| Compound | Case | Functional | Outer atoms move out from slab middle (N) [Å] |
|---|---|---|---|
| (100) α-strontium cyanamide surface | outermost layer N, subsurface Sr | DFT (r2SCAN) | -0.15 |